DFT results

| Crystal | Case | Theory | Remark | Result |
|---|---|---|---|---|
| AlAs:C (F-43m, N_C = 6.8×10²⁰ cm⁻³, 3.12% of As sites) | periodic array of neutral dopants, at the undoped r2SCAN lattice, no spin-orbit coupling | TASK on r2SCAN geometries | not checked against measurements | E_VBM − EF 0.129 eV; depth of the Fermi level below the CBM 2.545 eV |
| ZnTe:Li (F-43m, N_Li = 2.8×10²⁰ cm⁻³, 1.56% of Zn sites) | periodic array of neutral dopants, at the undoped r2SCAN+rVV10 lattice, no spin-orbit coupling | TASK on r2SCAN geometries | not checked against measurements | E_VBM − EF 0.101 eV; depth of the Fermi level below the CBM 2.728 eV |
| ZnTe (F-43m) with As on 6.25% of the Te sites (1.1×10²¹ cm⁻³) | periodic array of neutral dopants, at the undoped r2SCAN+rVV10 lattice, no spin-orbit coupling | HSE06 on r2SCAN geometries | not checked against measurements | depth of the Fermi level below the VBM (pristine host, same hole density, compensating jellium) 0.260 eV |
| GaP:Mg (F-43m, N_Mg = 3.9×10²⁰ cm⁻³, 1.56% of Ga sites) | periodic array of neutral dopants, at the undoped r2SCAN lattice, no spin-orbit coupling | TASK on r2SCAN geometries | not checked against measurements | hole Fermi energy Ev − EF of the undoped host at equal hole density in the rigid-band approximation 0.145 eV; N(EF) of the undoped host with rigid bands at the same hole concentration 4e+21 per eV per cm³ |